Relaxed structures from a DFT study of N on O's site next to Ta on Hf's site in HfO2 (Pca21); at a 3-fold site of O

They can include metastable forms, forms that only their symmetry keeps from distorting, and reference structures, such as a clean host or a free molecule. Many lattices were held, and may come from another functional. Learned potentials proposed many of the starting structures, and made any amorphous part.

A supercell with the defect (31 Hf, 1 N, 63 O and 1 Ta atoms, charge +2), relaxed in r2SCAN:
96
Lattice="10.4922 0 0 0 5.0301 10.1176 5.2461 -10.0602 0" pbc="T T T"
Hf 5.4 -8.897 0.008
Hf 10.665 -8.884 0.004
Hf 8.043 -6.199 0.012
Hf 10.65 -3.855 0.031
Hf 2.797 -1.145 0.001
O 4.034 -4.848 1.233
O 11.905 -5.252 1.265
O 6.644 -5.225 1.263
O 9.28 -4.833 1.292
O 1.401 -0.198 1.291
O 6.648 -0.188 1.256
O 4.021 0.209 1.286
O 9.268 0.184 1.266
O 3.378 -2.178 1.725
O 5.953 -7.918 1.837
O 11.196 -7.885 1.821
O 8.59 -7.181 1.839
O 13.833 -7.214 1.781
O 5.959 -2.857 1.795
O 8.595 -2.176 1.823
O 11.255 -2.868 1.867
Hf 13.037 -3.892 2.422
Hf 5.077 -6.218 2.518
Hf 7.684 -3.862 2.524
Hf 5.065 -1.179 2.49
Hf 10.327 -1.191 2.526
Hf 2.45 1.195 2.509
Hf 7.704 1.168 2.513
Hf 10.345 -6.178 2.551
O 6.481 -5.263 3.792
O 11.729 -5.001 3.811
O 3.863 -4.895 3.757
O 9.045 -4.838 3.822
O 6.44 -0.205 3.799
O 3.838 0.237 3.836
O 9.105 0.183 3.802
O 1.291 -0.286 3.876
O 2.747 -2.653 4.245
O 12.417 -7.844 4.301
O 7.081 -2.828 4.331
O 9.858 -2.197 4.342
O 15.045 -7.201 4.356
O 9.824 -7.145 4.374
N 4.244 -2.27 4.354
O 1.931 2.117 4.36
Hf 8.018 -6.239 5.065
Hf 13.291 -6.176 5.066
Hf 5.442 -3.943 5.072
Hf 10.522 -3.931 5.139
Hf 8.056 -1.178 5.065
Ta 2.83 -0.906 5.149
Hf 5.483 1.22 5.053
Hf 10.646 1.19 5.081
O 6.634 -5.243 6.339
O 11.87 -5.216 6.32
O 14.489 -4.811 6.321
O 6.682 -0.187 6.314
O 4.057 0.22 6.298
O 9.304 0.167 6.34
O 9.23 -4.863 6.354
O 11.945 -0.148 6.362
O 11.232 -2.82 6.769
O 5.932 -2.872 6.868
O 8.588 -2.202 6.852
O 3.266 -2.05 6.881
O 0.687 2.168 6.893
O 5.963 2.158 6.873
O 3.324 2.864 6.884
O 8.571 2.868 6.858
Hf 10.333 -6.22 7.613
Hf 15.546 -6.199 7.606
Hf 7.671 -3.855 7.621
Hf 12.941 -3.828 7.573
Hf 5.093 -1.181 7.597
Hf 10.322 -1.183 7.619
Hf 7.718 1.17 7.6
Hf 2.443 1.237 7.673
O 11.715 -5.203 8.842
O 14.323 -4.829 8.848
O 6.475 -0.197 8.848
O 3.853 0.196 8.837
O 6.453 -5.22 8.867
O 9.093 -4.824 8.863
O 11.696 -0.174 8.869
O 9.089 0.193 8.872
O 7.16 -2.863 9.424
O 12.387 -2.848 9.366
O 4.541 -2.177 9.379
O 9.779 -2.172 9.39
O 1.913 2.174 9.444
O 7.169 2.172 9.395
O 4.541 2.863 9.381
O 9.791 2.868 9.415
Hf 13.286 -1.184 10.088
Hf 5.431 1.177 10.097
Hf 8.04 3.866 10.116

A supercell with the defect (31 Hf, 1 N, 63 O and 1 Ta atoms, charge +2), relaxed in HSE06:
96
Lattice="10.4922 0 0 0 5.0301 10.1176 5.2461 -10.0602 0" pbc="T T T"
Hf 5.397 -8.893 0.016
Hf 10.663 -8.882 0.012
Hf 8.039 -6.202 0.021
Hf 10.646 -3.851 0.038
Hf 8.039 -1.168 0.006
Hf 2.794 -1.148 0.012
O 4.041 -4.857 1.239
O 6.654 -5.213 1.268
O 11.914 -5.244 1.266
O 9.29 -4.843 1.298
O 1.411 -0.188 1.298
O 6.661 -0.175 1.257
O 4.032 0.198 1.293
O 9.28 0.174 1.27
O 3.393 -2.193 1.71
O 5.963 -7.905 1.824
O 11.205 -7.873 1.807
O 8.599 -7.192 1.826
O 13.842 -7.226 1.768
O 5.97 -2.844 1.784
O 8.606 -2.187 1.811
O 11.266 -2.857 1.855
Hf 13.038 -3.895 2.422
Hf 5.076 -6.222 2.529
Hf 7.684 -3.857 2.534
Hf 5.067 -1.183 2.499
Hf 10.328 -1.195 2.534
Hf 2.45 1.2 2.517
Hf 7.705 1.172 2.519
Hf 10.344 -6.182 2.556
O 6.465 -5.248 3.799
O 11.713 -4.984 3.81
O 3.847 -4.905 3.761
O 9.032 -4.85 3.828
O 6.431 -0.189 3.799
O 3.823 0.232 3.843
O 9.095 0.173 3.807
O 1.283 -0.283 3.89
O 2.779 -2.629 4.22
O 12.407 -7.83 4.288
O 15.035 -7.215 4.344
O 7.074 -2.815 4.32
N 4.239 -2.274 4.338
O 9.85 -2.212 4.329
O 1.918 2.131 4.345
O 9.814 -7.155 4.361
Hf 8.013 -6.243 5.073
Hf 13.292 -6.182 5.076
Hf 5.44 -3.931 5.081
Hf 10.511 -3.933 5.146
Hf 8.056 -1.18 5.074
Hf 5.484 1.226 5.059
Hf 10.649 1.192 5.091
Ta 2.836 -0.909 5.158
O 6.642 -5.231 6.344
O 11.877 -5.207 6.321
O 14.498 -4.821 6.325
O 6.7 -0.174 6.317
O 4.079 0.201 6.297
O 9.321 0.153 6.345
O 9.236 -4.876 6.362
O 11.969 -0.132 6.367
O 11.24 -2.809 6.751
O 8.597 -2.216 6.839
O 8.581 2.856 6.847
O 5.941 -2.86 6.858
O 3.275 -2.062 6.862
O 0.695 2.182 6.881
O 5.973 2.17 6.862
O 3.333 2.849 6.869
Hf 10.331 -6.227 7.621
Hf 15.545 -6.201 7.614
Hf 7.67 -3.853 7.63
Hf 12.937 -3.827 7.576
Hf 5.092 -1.186 7.604
Hf 10.322 -1.191 7.628
Hf 7.717 1.174 7.609
Hf 2.442 1.245 7.685
O 11.7 -5.193 8.844
O 3.836 0.183 8.84
O 6.439 -5.209 8.873
O 9.078 -4.837 8.87
O 14.307 -4.84 8.851
O 6.459 -0.184 8.852
O 11.68 -0.162 8.872
O 9.073 0.181 8.877
O 12.372 -2.834 9.347
O 7.147 -2.851 9.412
O 4.527 -2.19 9.366
O 9.766 -2.184 9.379
O 1.899 2.188 9.435
O 7.155 2.184 9.383
O 4.527 2.848 9.365
O 9.779 2.856 9.402
Hf 13.283 -1.191 10.094
Hf 5.429 1.181 10.106

A supercell with the defect (31 Hf, 1 N, 63 O and 1 Ta atoms, charge +2), relaxed in PBEsol:
96
Lattice="10.4922 0 0 0 5.0301 10.1176 5.2461 -10.0602 0" pbc="T T T"
Hf 5.4 -8.898 0.006
Hf 10.665 -8.887 0.003
Hf 8.044 -6.199 0.011
Hf 10.65 -3.855 0.031
Hf 2.799 -1.144 0
O 4.033 -4.848 1.234
O 11.902 -5.257 1.269
O 6.642 -5.227 1.266
O 9.278 -4.833 1.298
O 1.4 -0.201 1.296
O 6.649 -0.188 1.259
O 4.021 0.207 1.292
O 9.268 0.185 1.271
O 3.381 -2.179 1.723
O 5.954 -7.919 1.835
O 11.195 -7.887 1.82
O 8.591 -7.181 1.837
O 13.834 -7.213 1.777
O 5.961 -2.858 1.79
O 8.596 -2.177 1.819
O 11.255 -2.87 1.865
Hf 13.036 -3.895 2.417
Hf 5.075 -6.217 2.516
Hf 7.683 -3.864 2.521
Hf 5.065 -1.182 2.493
Hf 10.324 -1.19 2.523
Hf 2.449 1.193 2.508
Hf 7.702 1.167 2.51
Hf 10.344 -6.178 2.551
O 6.482 -5.266 3.795
O 11.731 -4.997 3.816
O 3.864 -4.889 3.76
O 9.043 -4.838 3.826
O 6.444 -0.205 3.803
O 3.841 0.24 3.84
O 9.106 0.186 3.807
O 1.288 -0.287 3.882
O 2.767 -2.64 4.227
O 12.416 -7.842 4.297
O 7.079 -2.827 4.326
N 4.241 -2.275 4.347
O 9.854 -2.196 4.34
O 15.043 -7.198 4.353
O 9.823 -7.143 4.374
O 1.931 2.113 4.36
Hf 5.485 1.219 5.05
Hf 8.017 -6.24 5.064
Hf 13.292 -6.174 5.064
Hf 5.444 -3.94 5.067
Hf 10.517 -3.932 5.14
Hf 8.057 -1.176 5.063
Hf 10.646 1.191 5.079
Ta 2.828 -0.901 5.152
O 6.633 -5.244 6.344
O 11.867 -5.216 6.325
O 14.487 -4.808 6.325
O 6.68 -0.188 6.318
O 4.057 0.225 6.305
O 9.301 0.169 6.345
O 9.226 -4.864 6.36
O 11.94 -0.149 6.371
O 11.232 -2.82 6.766
O 8.589 -2.201 6.85
O 5.934 -2.872 6.864
O 3.265 -2.05 6.873
O 0.687 2.168 6.89
O 5.965 2.157 6.87
O 3.324 2.866 6.884
O 8.571 2.87 6.854
Hf 10.332 -6.221 7.611
Hf 15.544 -6.196 7.603
Hf 7.668 -3.855 7.62
Hf 12.939 -3.828 7.571
Hf 5.091 -1.18 7.591
Hf 10.32 -1.182 7.619
Hf 7.717 1.169 7.598
Hf 2.441 1.238 7.673
O 11.717 -5.205 8.847
O 3.853 0.196 8.84
O 6.454 -5.222 8.872
O 9.095 -4.822 8.867
O 14.323 -4.827 8.852
O 6.476 -0.199 8.851
O 11.696 -0.174 8.876
O 9.089 0.195 8.878
O 7.158 -2.865 9.423
O 12.385 -2.849 9.363
O 4.538 -2.178 9.372
O 9.778 -2.171 9.389
O 1.913 2.173 9.446
O 7.168 2.17 9.391
O 4.539 2.863 9.378
O 9.79 2.868 9.41
Hf 13.287 -1.184 10.084
Hf 5.432 1.176 10.093
Hf 8.04 3.866 10.114

A supercell with the defect (31 Hf, 1 N, 63 O and 1 Ta atoms, charge +2), relaxed in RPBE:
96
Lattice="10.4922 0 0 0 5.0301 10.1176 5.2461 -10.0602 0" pbc="T T T"
Hf 8.047 -6.196 0.002
Hf 10.653 -3.857 0.02
O 4.022 -4.836 1.222
O 11.891 -5.268 1.261
O 6.629 -5.243 1.255
O 9.265 -4.819 1.284
O 1.387 -0.215 1.28
O 6.631 -0.207 1.252
O 4.007 0.222 1.279
O 9.253 0.2 1.259
O 3.354 -2.158 1.744
O 11.178 -7.905 1.844
O 13.817 -7.197 1.8
O 5.936 -2.88 1.818
O 8.576 -2.157 1.842
O 5.936 -7.941 1.859
O 8.575 -7.163 1.86
O 11.234 -2.889 1.886
Hf 13.032 -3.891 2.415
Hf 5.077 -6.216 2.505
Hf 10.345 -6.174 2.544
Hf 7.683 -3.866 2.512
Hf 5.058 -1.181 2.486
Hf 10.325 -1.188 2.513
Hf 2.449 1.191 2.499
Hf 7.701 1.164 2.503
O 3.881 -4.88 3.747
O 6.499 -5.28 3.783
O 11.749 -5.02 3.809
O 9.061 -4.819 3.813
O 6.454 -0.227 3.797
O 3.863 0.249 3.827
O 9.121 0.2 3.794
O 1.306 -0.297 3.857
O 12.439 -7.867 4.32
O 7.091 -2.841 4.344
O 2.727 -2.683 4.282
O 15.063 -7.178 4.377
O 9.846 -7.122 4.397
N 4.229 -2.267 4.372
O 9.877 -2.173 4.362
O 1.954 2.093 4.385
Hf 5.487 1.217 5.044
Hf 8.023 -6.235 5.055
Hf 13.292 -6.171 5.055
Hf 5.443 -3.945 5.057
Hf 10.535 -3.925 5.125
Hf 8.058 -1.174 5.053
Ta 2.825 -0.897 5.136
Hf 10.645 1.19 5.068
O 6.622 -5.257 6.33
O 11.861 -5.226 6.316
O 9.22 -4.841 6.343
O 14.477 -4.795 6.314
O 6.662 -0.203 6.308
O 4.036 0.247 6.297
O 9.283 0.187 6.332
O 11.917 -0.169 6.354
O 11.221 -2.835 6.789
O 5.919 -2.887 6.879
O 8.573 -2.178 6.87
O 3.253 -2.03 6.903
O 0.671 2.148 6.91
O 5.949 2.141 6.892
O 3.308 2.89 6.908
O 8.553 2.889 6.877
Hf 10.335 -6.213 7.601
Hf 15.546 -6.196 7.594
Hf 7.671 -3.855 7.609
Hf 12.946 -3.826 7.566
Hf 5.093 -1.177 7.585
Hf 10.32 -1.177 7.608
Hf 7.718 1.167 7.59
Hf 2.442 1.232 7.659
O 11.735 -5.218 8.837
O 14.342 -4.812 8.841
O 6.495 -0.214 8.841
O 3.873 0.214 8.83
O 6.471 -5.236 8.857
O 9.113 -4.805 8.852
O 11.715 -0.19 8.863
O 9.108 0.21 8.865
O 7.178 -2.884 9.444
O 12.407 -2.869 9.391
O 4.561 -2.158 9.397
O 9.798 -2.154 9.408
O 7.189 2.151 9.416
O 4.563 2.887 9.403
O 9.81 2.888 9.434
O 1.934 2.153 9.462
Hf 5.403 -3.872 10.115
Hf 10.667 -3.859 10.114
Hf 13.29 -1.18 10.077
Hf 5.434 1.174 10.085
Hf 2.801 3.889 10.103
Hf 8.04 3.87 10.105
